DFT-HSE06 gives a Cs2VF4(001) slab in No. 139 (7.3 Å film) (remark: not the ground state) an ionization energy of 2.10 eV.

HISS predicts that an atomically thin sheet of Hf2TiS5Se in No. 8 (1 layer) has an ionization energy of 6.90 eV.

DFT-r2SCAN gives a SrAu2SiSe4(010) slab in No. 23 (11.6 Å film) an ionization energy of 5.42 eV.

N12-SX predicts that a Ba2PdPH(010) slab in No. 11 (8.8 Å film) has an ionization energy of 2.66 eV.

DFT-PBEsol gives a CdGaNO(100) slab in No. 29 (11.6 Å film) an ionization energy of 5.52 eV.

DFT-PBEsol predicts that a TlZnCl3(001) slab in No. 12 (19.4 Å film) has an ionization energy of 6.92 eV.

DFT-PBEsol predicts that an ordered In0.8Ga0.2As(100) slab in No. 82 (19.0 Å film) has an ionization energy of 4.74 eV.

r2SCAN+rVV10 predicts that a calcium nitride hydride(11-20) slab in No. 166 (14.1 Å film) has an ionization energy of 3.03 eV.

DFT (LDA) predicts that a neutral Te vacancy in a sheet of Ga2TeSe (32-atom cell) has an ionization energy of 5.46 eV.

DFT-r2SCAN gives the (100) surface of BeCd2SeTe2 in I-4m2 (10.6 Å film) an ionization energy of 5.38 eV.

rVV10 gives a sheet of SbSeCl in P21/m (1 layer) an ionization energy of 6.16 eV.

DFT-PBEsol predicts that a Cd2Hg3S2Te3(11-20) slab in No. 160 (8.8 Å film) has an ionization energy of 5.23 eV.